Simulation summary

aqueous cleavage of the Si-Sb bond of SiH2(OH)-SbH2 (a cluster model of antimony-doped silicon) by water (helped by H3PO4), 3 further explicit waters, etchant at 1 mol/L, direct path with no adduct by ωB97M-V/C-PCM//B3LYP-D4 (remark: this method missed its lab check) => Gibbs energy barrier at 25 °C (largest rise from the reactants or any minimum reached first) 75.1 kJ/mol, log10 of the Eyring rate per bond in s⁻¹ (25 °C, 1 mol/L of etchant) -0.4
hydroxylated β-Ga$_{2}$O$_{3}$(010) at a terminal OH coverage of 5.8 nm⁻² and a bridging OH coverage of 5.8 nm⁻², Al atom (in C2H6Al; bonded to 2 C, and to 3 O of the surface) of the adsorbed product of the step O-H* + AlMe3 → O-AlMe2* + CH4, coverage 0.73 per nm² by PBEsol ΔSCF on r2SCAN+rVV10 geometries (remark: its lab check passed, but had no case like this; its calibration, in a metal, may not carry over; the product may have lower forms) => core-level Al 2p3/2 binding energy (from the vacuum level of the adsorbate-free surface, calibrated to one measured line) 77.51 eV
splitting of adsorbed SiCl$_{4}$ into adsorbed SiCl$_{3}$ and one Cl adatom on the Si-terminated (112) face of tetragonal WSi$_{2}$ precovered with chlorine at an areal density of 4.8 atoms/nm², 1.24 nm² cell by RPBE//rev-vdW-DF2 (remark: the barrier may be too high, as the path starts above the reactants' lowest state; the surface itself rearranges; the layer rearranges into a higher form than its reference, and a lower one may exist) => energy of the transition state relative to the gas-phase reactant 3.16 eV
In-Ga-Zn oxide (amorphous, 1:3:6 metal atomic ratio), O atom (bonded to 1 Ga and 2 Zn; 3.65 Å from the defect) at interstitial H (charge -1; as a hydroxyl; nearest metals Zn at 2.3 Å, Zn at 2.5 Å, Ga at 2.6 Å, Ga at 2.6 Å and Zn at 2.7 Å) by r²SCAN (remark: not checked against measurements; a learned potential made the glass; it may ionize in a larger cell; metals trap two of the electrons, and in HSE06 such forms are almost never as stable as charge +1; without the cell's charged background, about 0.2 eV higher per unit of positive charge; with the core hole its sign may differ) => initial-state O 1s binding-energy shift (relative to its element's mean in the defect-free film) -0.50 eV, initial-state O 1s binding-energy shift (relative to the same atom without the defect) -0.19 eV
(CH3)3CNH2 adsorbed on Ir(111) precovered with 1.9 (Cp) per nm², 1.61 nm² cell by r2SCAN+rVV10//rev-vdW-DF2 (remark: the same calculation in rev-vdW-DF2 missed its lab check on clean surfaces; the layer has a lower arrangement that the search missed) => adsorption energy (negative if bound) -1.56 eV
reaction Ru(cymene)(tmm)* → Ru(cyclo[C(C(CH3)2)CHCHC(CH3)CHCH])(tmm)* + H* on Ru(0001) precovered with 7.5 CO per nm², 1.59 nm² cell, cymene: p-cymene, tmm: trimethylenemethane by optB88-vdW//rev-vdW-DF2 (remark: the same calculation in rev-vdW-DF2 missed its lab check on clean surfaces' barriers; the barrier may be far too high, as the path may not begin at the reactant's lowest pose; any barrier to entering the layer is left out) => energy of the transition state relative to the gas-phase reactant -0.74 eV
clean W(100) surface, one impact of a neutral 25 eV He atom, incident along the normal, on a line that passes 1.21 Å from W at the top and 1.58 Å from W at the top, slab at 0 K, at the moment of the greatest force on the projectile by r2SCAN+rVV10 on r2SCAN geometries (remark: not checked against measurements; one trajectory, not a mean) => potential energy (relative to the slab at rest and the projectile far away) 21.20 eV
single Ir adatom at a type-A step edge (square microfacet) of Pt(111) by r2SCAN+rVV10 (remark: this method missed its lab check on barriers; functionals disagree on its spin; the slab's magnetism may be an artefact) => hopping barrier on the upper terrace 0.282 eV, hopping barrier along the step's foot 1.043 eV, barrier for descending the step by a hop, from its upper edge 0.512 eV, Ehrlich-Schwoebel barrier by a hop (descent saddle less terrace saddle) -0.112 eV, barrier for descending the step by exchange, from its upper edge 0.136 eV, Ehrlich-Schwoebel barrier by exchange (descent saddle less terrace saddle) -0.488 eV
hydroxylated ($\bar{1}$11) surface of monoclinic HfO$_{2}$ with 2.3 terminal and 2.3 bridging OH groups per nm², Mo atom (in Cl3HMoO; bonded to O and 3 Cl, and to 2 O of the surface) of the adsorbed product of the step O-MoCl4* + H2O → O-MoCl3(OH)* + HCl (earlier: MoCl5 binds at O-H and loses Cl as HCl), coverage 0.76 per nm² by HSE06 ΔSCF on r2SCAN+rVV10 geometries (remark: not checked against measurements; the product may have lower forms; about the mean of a spin-split line; functionals disagree widely; less sure for a transition metal in a compound) => core-level Mo 3d5/2 binding-energy shift (relative to Mo bonded to 6 C in gaseous hexacarbonylmolybdenum) 2.88 eV
C [Fd-3m], Pt on C's site, charge +1, spin 1/2, about C3v symmetry, nucleus: Pt with 7 C at 1.86 to 2.52 Å, part of the defect, 1.86 Å from the atom with the most spin by DD-PBE0 on HSE06 geometries => net spin on the atom (in its Voronoi cell) 0.233 electrons
rutile stannic oxide [P4$_{2}$/mnm], gallium substituting for tin complexed with gallium substituting for tin, charge -1, spin 1/2, about Cs symmetry, nucleus: Sn with 6 O at 2.06 to 2.09 Å, 4.76 Å from the atom with the most spin, mean of 2 alike by r2SCAN on HSE06 geometries => net spin on the atom (in its Voronoi cell) 0.000 electrons
4H-silicon carbide, interstitial hydrogen complexed with vanadium substituting for silicon, 4H polytype, charge -1, spin 1/2, on the hexagonal site of Si, about Cs symmetry, nucleus: C with 3 Si at 1.84 to 1.87 Å and 1 V at 2.00 Å, 2.0 Å from the atom with the most spin, mean of 2 alike by r2SCAN on HSE06 geometries (remark: in a test radical the isotropic part was over 25% off the all-electron value) => isotropic ¹³C hyperfine coupling a -13.8 MHz, axial ¹³C hyperfine coupling b (A∥ = a + 2b) 1.13 MHz
normal Al-O bond close to the amorphous Al$_{2}$O$_{3}$/SnO(001) interface, 0.4 Å into the amorphous Al2O3 from interface 1, total charge 0, reaction: Al-O + H2 → Al-H + H-O by HISS + transition-state theory with a kT/h prefactor (remark: one path at one site in one model; an end point may not be fully relaxed; may include a change elsewhere in the stack; the products have a lower arrangement; not checked against measurements) => log10 of the zero-point-corrected reverse rate per second (at 125 °C) 9.4, log10 of the zero-point-corrected reverse rate per second (at 400 °C) 11.1
reaction MoCp(CO)2(NO)* → Mo(CO)2(NO)* + (Cp)* on Mo(110) precovered with 6.8 O per nm², 1.75 nm² cell by RPBE//rev-vdW-DF2 (remark: an adsorbed state may be short-lived; DFT didn't follow the whole path; the saddle is mainly another motion than the bond's breaking) => activation barrier from the adsorbed reactant 3.75 eV
α-beryllia, boron substituting for beryllium, net spin 1 μB at charge -2 and 0 μB at charge -3, in a metastable form at charge -3 by r2SCAN + one-dimensional multiphonon theory with HSE06 coupling (remark: it has rearranged away from the named sites; one charge is never the lowest (negative U); the repulsion is overstated; depends on where the coupling is taken; such values missed their lab check badly, and real capture can be far faster) => direct multiphonon capture cross-section at 300 K (electron capture at charge -2) 2.7e-22 cm²
rearranged amorphous Si$_{3}$N$_{4}$ with F and NH, one impact of a neutral 5 eV H atom, incident along the normal, on a line that passes 1.77 Å from H 0.7 Å above the top and 1.30 Å from N at the top, slab at 0 K by r2SCAN molecular dynamics (remark: the error in the total energy is over a tenth of the energy lost; one trajectory, not a mean; a learned potential made the glass) => kinetic energy of the atoms that stay (at the run's end, after 99 fs) 0.29 eV, gain in potential energy (at the run's end, after 99 fs) 0.29 eV, energy carried off by the damping that stands for the surrounding solid (at the run's end, after 99 fs) 0.02 eV
CO adsorbed on θ-CuAl$_{2}$(101) (Al/Cu-terminated) by optB88-vdW//rev-vdW-DF2 (remark: the same calculation in rev-vdW-DF2 missed its lab check on binding energies) => harmonic free energy of adsorption at 10 Pa (200 °C) 0.51 eV, harmonic free energy of adsorption at 10 Pa (300 °C) 0.76 eV, harmonic free energy of adsorption at 10 Pa (400 °C) 1.00 eV
additional O atom in a-Ti$_{35}$Al$_{15}$N$_{50}$, mean over cells, most stable site half filled in equilibrium with ideal triplet O2 gas by RPBE on rescaled r2SCAN geometries (remark: not checked against measurements; a most stable site has a host atom moved to another place, and a lower one may have been missed; a learned potential made the glass) => log10 of the gas pressure in bar (25 °C) -140.7, log10 of the gas pressure in bar (100 °C) -110.5, log10 of the gas pressure in bar (400 °C) -57.0
amorphous In-Ga-Zn oxide (In:Ga:Zn = 1:4:1), O vacancy (charge +1) by r²SCAN (remark: not checked against measurements; a learned potential made the glass; such forms are almost never the stable ones; some sites may ionize in a larger cell) => standard deviation of the whole ESR pattern from In, Ga and H hyperfine splittings (mean over 32 sites) 159.9 mT, standard deviation of the whole ESR pattern from In, Ga and H hyperfine splittings (lowest of 32 sites) 34.6 mT, standard deviation of the whole ESR pattern from In, Ga and H hyperfine splittings (highest of 32 sites) 851.9 mT, scatter (1σ) of the standard deviation of the whole ESR pattern from In, Ga and H hyperfine splittings (over 32 sites) 183.4 mT
gaseous In(O)H, name: hydridooxoindium by binary-encounter-Bethe (BEB) theory on G0W0 levels//ωB97X-D3(BJ) (remark: not checked against measurements) => total electron-impact ionization cross section at 10 eV 0.131 Å², total electron-impact ionization cross section at 12 eV 0.678 Å², total electron-impact ionization cross section at 15 eV 1.56 Å², total electron-impact ionization cross section at 20 eV 2.95 Å², total electron-impact ionization cross section at 30 eV 4.75 Å², total electron-impact ionization cross section at 50 eV 6.50 Å²
reaction Co(tmeda)Cl2* → CoCl2* + tmeda* on Co/Si-terminated CoSi(100) precovered with 20.5 Co per nm², 1.56 nm² cell, tmeda: tetramethylethylenediamine by rev-vdW-DF2 (remark: this method missed its lab check on clean surfaces' barriers; only an estimate, as no saddle converged) => energy of the transition state relative to the gas-phase reactant -3.05 eV
gaseous pyridazine by binary-encounter-Bethe (BEB) theory on G0W0 levels//ωB97X-D3(BJ) (remark: not checked against measurements) => electron energy at the peak of the ionization cross section 78 eV
HfO$_{2}$:(La,V) in the polar Pca2₁ phase, on 3.12% and 3.12% of cation sites respectively, stress-free, one quasi-random Hf30LaVO64 cell, lowest unconstrained path found for polarization reversal in 32 formula units by HSE06 on r2SCAN+rVV10 geometries => computed band gap (at the transition state) 3.80 eV
In-Ga-Zn oxide (amorphous, 2:3:1 metal atomic ratio), O atom (bonded to 2 In and 1 Zn; 3.01 Å from the defect) at an O vacancy holding one H (charge +1; as H on metal; the missing O was bonded to 1 In, 2 Ga and 1 Zn; nearest metals Ga at 1.8 Å, Zn at 2.2 Å, In at 2.4 Å, Ga at 3.1 Å and Zn at 3.5 Å) by r²SCAN (remark: such values missed their lab check; a learned potential made the glass; includes a lasting rearrangement of the glass) => quadrupole coupling C_Q of ¹⁷O 5.25 MHz, field-gradient asymmetry η 0.51
zinc-blende InP [F-43m], Si on In's site next to a vacancy of P, in its lowest form at each charge by DD-r2SCAN => relaxation volume (charge +1, Fermi level at the valence band top) -22.0 Å³, relaxation volume (charge +1, Fermi level at the conduction band bottom) -8.0 Å³, slope of the formation energy with tensile biaxial strain in the (001) plane (charge +1, Fermi level at the valence band top, minimum over orientations) 67 meV/%, slope of the formation energy with tensile biaxial strain in the (001) plane (charge +1, Fermi level at the valence band top, maximum over orientations) 132 meV/%, slope of the formation energy with tensile strain under uniaxial stress along [110] (charge +1, Fermi level at the valence band top, minimum over orientations) -2 meV/%, slope of the formation energy with tensile strain under uniaxial stress along [110] (charge +1, Fermi level at the valence band top, maximum over orientations) 133 meV/%
tetragonal ordered Ga$_{0.5}$Al$_{0.5}$Sb [P$\bar{4}$m2], zinc substituting for gallium, an ordered alloy by r2SCAN+rVV10 => Bader charge of the Zn atom (defect charge -1) 0.34 e
clean Cu(111) surface, N atom (bonded to 2 C and Hf, and to Cu of the surface; one of 2 alike) of intact adsorbed Hf(NEtMe)4, coverage 0.67 per nm² by r2SCAN+rVV10 => shortest bond length N-C 1.46 Å, longest bond length N-C 1.47 Å, bond length N-Hf 2.12 Å, bond length N-Cu (to the surface) 2.26 Å, height above the adsorbate-free surface's top heavy atom 2.5 Å
amorphous Ga-Zn-O with Ga:Zn = 5:1, O atom (of those within 4 Å) whose 1s level changes most at an O vacancy holding one H (charge +1) by HSE06 ΔSCF on r2SCAN geometries (remark: not checked against measurements; a learned potential made the glass; without the cell's charged background, about 0.2 eV higher per unit of positive charge; some sites include a lasting rearrangement of the glass) => core-level O 1s binding-energy shift (relative to its element's mean in the defect-free film, mean over 24 sites) 0.07 eV, core-level O 1s binding-energy shift (relative to its element's mean in the defect-free film, lowest of 24 sites) -1.29 eV, core-level O 1s binding-energy shift (relative to its element's mean in the defect-free film, highest of 24 sites) 1.12 eV, core-level O 1s binding-energy shift (relative to its element's mean in the defect-free film, mean over the 9 sites where it's bonded to 2 Ga and 1 Zn) -0.07 eV, core-level O 1s binding-energy shift (relative to its element's mean in the defect-free film, mean over the 12 sites where it's bonded to 3 Ga) 0.32 eV
diamond-cubic Ge [Fd-3m], As on Ge's site next to a vacancy of Ge, at the measured lattice, charge -2, spin 1/2, about Cs symmetry, nucleus: As with 3 Ge at 2.47 to 2.48 Å, part of the defect, 3.52 Å from the atom with the most spin by DD-PBE0 on HSE06 geometries (remark: probably depends on the cell's size; sensitive to the k-mesh) => quadrupole coupling eQVzz/h of ⁷⁵As -79.9 MHz, net spin on the atom (in its Voronoi cell) 0.006 electrons
Mo(PF$_{3}$) adsorbed on the Si-terminated Mo$_{5}$Si$_{3}$(110) surface by r2SCAN+rVV10//rev-vdW-DF2 (remark: the same calculation in rev-vdW-DF2 missed its lab check; a ligand is bound by another atom than usual) => formation energy (against Mo(s), HF(g), PH3(g) and H2(g)) -1.66 eV
near-interface N vacancy complexed with 2 F atoms for SiO$_{2}$ on the polar faces of GaN, 1.3 Å into the GaN from interface 1, the Ga face, (0001), of GaN against SiO2 by HSE (remark: one site in one model; this method missed its lab check) => isotropic Ga-69 hyperfine coupling of the atom with the most spin (charge state 0) 4279.7 MHz
fluorine diffusion along the coincidence-site-lattice interface between copper (111) and nitrogen-terminated TiN(111), matched at 4:3 surface cells, rotated by 30°, TiN strained by -2.4% and -2.4% by r²SCAN (remark: this method missed its lab check; an idealized interface) => migration barrier of the pair of substitutional F and a vacancy on Cu sites (along [-101]) 0.62 eV, migration barrier of the pair of substitutional F and a vacancy on Cu sites (along [1-21]) 0.62 eV